CrPAs (#12) by GGA-PBEsol → electronic DOS in a window of about ±0.2 eV centered on the Fermi energy 0.266 states/eV per atom